First-principles data

Compound & Case & Functional & Remark & ΔE_ads relative to the clean surface (positive = weaker adsorption) [eV] \\
\hline
CH2OH adsorbed on Ru(10-15) precovered with 1.8 PhEt per nm² & 1.69 nm² cell, PhEt: ethylbenzene & r2SCAN+rVV10//rev-vdW-DF2 & the same calculation in rev-vdW-DF2 missed its lab check on clean surfaces; the clean surface's cell may differ in width & 0.56 \\
Me-amd adsorbed on Al/Ni-terminated NiAl(110) precovered with 4.9 CN per nm² & 1.64 nm² cell, Me-amd: N,N'-dimethylacetamidinate & optB88-vdW//rev-vdW-DF2 & the same calculation in rev-vdW-DF2 missed its lab check on clean surfaces; the clean surface's cell may differ in width & -0.44 \\